Q: What does r2SCAN+rVV10 give for CaH<sub>4</sub>P<sub>2</sub>O<sub>8</sub> (P-1)?
A: The shear modulus is 31 GPa and the Young's modulus (Y) is 78 GPa.

Task: estimate the r2SCAN+U result for the (010) surface plane of Li<sub>2</sub>MnGeO<sub>4</sub> (Pmn2<sub>1</sub>).
Answer: surface energy 0.53 J/m²

Task: estimate the perturbation theory (r2SCAN) result for Zn<sub>2</sub>Ge<sub>2</sub>SbAs<sub>3</sub> (C2).
Answer: ε<sub>∞</sub> (AMSET input) 15.3

Q: What does r²SCAN give for Nb<sub>3</sub>Si<sub>2</sub> (P4/mbm)?
A: The hyperbolic window width ΔE is 0.00 eV, the CIELAB chroma C*<sub>ab</sub> is 5, the perceptual lightness L* is 77, the a* is 2, the CIE b* is 4 and the lowest of the three principal plasma energies is 3.04 eV.

As measured, Hf2S (P63/mmc) has a density of 11 g/cm³ (x-ray).
Q: What does optB86b-vdW give for Hf2S (P63/mmc)?
A: The calculated density is 11.24 g/cm^3, the E<sub>compound</sub> − E<sub>competing</sub> phases is -16 meV/atom and the DOS at E<sub>F</sub> is 0.43 per eV per atom.

Task: estimate the r²SCAN result for La3NiGa10 (Immm) (spin-orbit: if heavy).
Answer: ω<sub>log</sub> (r2SCAN, with any SOC correction) 13.2 meV and λ<sub>ep</sub>⟨(ħω)²⟩ 78.5 meV²

Q: What does r2SCAN+U give for Lu<sub>2</sub>V<sub>2</sub>O<sub>7</sub> (P-1)?
A: The shear modulus is 44 GPa and the Young's modulus (Y) is 118 GPa.

Task: estimate the Boltzmann equation in r2SCAN result for Ag2Ga2TeS3 (C2).
Answer: relative coherence contribution to the lattice thermal conductivity at room temperature (BTE, r2SCAN) 19.17 %, max-to-min anisotropy ratio of the phonon thermal conductivity at room temperature from r²SCAN BTE calculations 1.25, lowest principal lattice thermal conductivity at room temperature from the phonon Boltzmann equation with r2SCAN force constants 0.56 W/mK, r2SCAN Boltzmann-equation mean phonon linewidth relative to frequency at room temperature 4.39 % and κ<sub>l</sub>,avg at room temperature (r²SCAN) 0.632 W/mK

Task: estimate the G₀W₀@r2SCAN result for AuSeO3 (P-1).
Answer: calculated lowest direct QP bandgap (G0W0, before subtracting the exciton binding energy) 3.37 eV

Task: estimate the DD-r2SCANH with spin-orbit coupling result for Pb<sub>5</sub>Zr<sub>2</sub>Ti<sub>3</sub>O<sub>15</sub> (Pmm2).
Answer: lowest direct band-to-band transition energy minus band gap in DD-r2SCANH 0.19 eV

Task: estimate the r2SCAN+rVV10 result for the (112) surface plane of kesterite Ag<sub>2</sub>ZnSiS<sub>4</sub>.
Answer: surface energy 0.71 J/m²

Task: estimate the Boltzmann equation in the hybrid HSE06 result for Sc<sub>2</sub>GaP (Cmcm).
Answer: off-diagonal fraction κ<sub>OD</sub>/κ<sub>L</sub> at room temperature from phonon Boltzmann transport at the HSE06 level 1.00 % and mean relative phonon linewidth at room temperature (HSE06) 0.7 %